## tetragonal RhNi2Ag3 [No. 123]
DFT (r2SCAN) results
enthalpy of formation: 0.3 eV/atom

## rhombohedral V6C3N [No. 146]
r2SCAN+SOC results
enthalpy of formation: -0.8 eV/atom

## cubic MgY3C [No. 221]
AM05 results
enthalpy of formation: -0.2 eV/atom

## Ba2ZnAgN [P4/mmm]
WC results
enthalpy of formation: -0.4 eV/atom

## tetragonal Ta4WRu3 [No. 123]
r2SCAN+rVV10 results
remark: doubtful: it includes the strain energy of another functional's geometry
enthalpy of formation: -0.3 eV/atom

## TiPdCu [I4mm]
DFT (r2SCAN) results
enthalpy of formation: -0.5 eV/atom

## orthorhombic Ga3BP3Sb [No. 38]
rev-vdW-DF2 results
enthalpy of formation: -0.2 eV/atom

## cubic Ba2AlBiO6 [No. 225]
hybrid DFT (HSE06) results
enthalpy of formation: -2.2 eV/atom

## Ag2MgSiO4 [I-42m]
hybrid DFT (HSE06) results
enthalpy of formation: -1.8 eV/atom

## monoclinic Sr3CaPt4Ga2 [No. 5]
MACE-MPA-0 (machine-learned potential) results
enthalpy of formation: -0.9 eV/atom

## cubic CuSnBi [No. 216]
DFT (PBEsol) results
enthalpy of formation: 0.1 eV/atom

## tetragonal BeSeO4 (beryllium selenate) [No. 82]
hybrid DFT (HSE06) results
enthalpy of formation: -1.4 eV/atom
observed: BeSeO4 (phase not stated): formation enthalpy -890.36 kJ/mol (298.15 K)

## HfZr2Au [P4/mmm]
hybrid DFT (HSE06) results
enthalpy of formation: -0.3 eV/atom

## orthorhombic In2S2Se [No. 44]
r2SCAN+D3(BJ) results
remark: doubtful: it includes the strain energy of another functional's geometry
enthalpy of formation: -0.7 eV/atom

## WPdNi4 [F-43m]
AM05 results
remark: doubtful: it includes the strain energy of another functional's geometry
enthalpy of formation: -0.1 eV/atom

## rhombohedral ZrNbC2 [No. 160]
DFT (r2SCAN) results
enthalpy of formation: -0.6 eV/atom

## orthorhombic SrSnO2 [No. 59]
SevenNet-0 (machine-learned potential) results
enthalpy of formation: -2.0 eV/atom

## monoclinic Cd2HgZnS4 [No. 8]
DFT (PBEsol) results
enthalpy of formation: -0.6 eV/atom

## orthorhombic PdPtGe2 [No. 31]
PET-MAD-S 1.6 (machine-learned potential) results
enthalpy of formation: -0.5 eV/atom

## tetragonal Ag2CdPbO4 [No. 121]
hybrid DFT (HSE06) results
enthalpy of formation: -0.5 eV/atom

## La2PdCu [P4/mmm]
GAM results
enthalpy of formation: -0.3 eV/atom

## rhombohedral Ga2AlIn2N5 [No. 160]
DFT (PBEsol) results
enthalpy of formation: -0.4 eV/atom

## monoclinic TaSn3S5Se3 [No. 6]
hybrid DFT (HSE06) results
remark: doubtful: it includes the strain energy of another functional's geometry
enthalpy of formation: -0.5 eV/atom

## trigonal CoAu2AgIn [No. 156]
DFT (r2SCAN) results
enthalpy of formation: 0.1 eV/atom